Calculated properties

Compound  Symmetry  System  Functional  Remark  Result
hexagonal Lu2S  P6_3mc  -  SevenNet-l3i5 (machine-learned potential)  -  Hill shear modulus 33.22 GPa; VRH Young's modulus 85.72 GPa; C11 106.5 GPa; C12 38.36 GPa; C13 55.40 GPa; C33 103.2 GPa
Be2CdS2Se  Cmc21  -  r2SCAN  -  calculated smallest valence-to-conduction band gap at the same k-point 3.201 eV
tetragonal Y2LiSn  P4/mmm  -  PBEsol  without LO-TO splitting  maximum zone-center phonon frequency (no LO-TO splitting) 343 1/cm
Y2CuAgC  P4/mmm  -  HSE06  -  C33 183.1 GPa; C44 28.08 GPa; ν_VRH 0.311; longitudinal sound velocity vl (polycrystalline) 4.803 km s⁻¹; polycrystalline transverse sound velocity 2.517 km s⁻¹; Debye temperature from elastic constants 313.5 K
BiInF4  C2/c  on the lattice of LuInF4  HSE03+SOC  -  calculated bandgap 1.98 eV
SrCa2AgN  P4/mmm  -  HSE06  doubtful: it includes the strain energy of another functional's geometry  E_f -0.44 eV/atom
orthorhombic Sr2CdO3  Imm2  +2.4% biaxial strain in the (001) plane, other dimensions held  PBEsol  doubtful: the cells may differ in a second way, such as a distortion that only some of them made, so their differences needn't come from the stated change  minimum distance from Cd to its nearest neighbors 2.388 Å; largest Cd–ligand distance in the first coordination shell 2.713 Å
tetragonal TaAu4  I4/m  -  r²SCAN+rVV10  -  E_f 0.01 eV/atom
monoclinic Ti4S3O3  C2  -  HSE06  doubtful  volume per atom 15.6 Å³/atom
orthorhombic AuNCO  Cmcm  -  LDA  -  calculated smallest valence-to-conduction band gap at the same k-point 1.471 eV
monoclinic Co2Pt2Al  C2/m  -  MACE-MPA-0 (machine-learned potential)  -  wavenumber of the lowest-lying optical phonon at the Brillouin zone centre (negative if imaginary) 105.3 1/cm
hexagonal BaAuP  P6_3/mmc  -  WC  -  E_f -0.96 eV/atom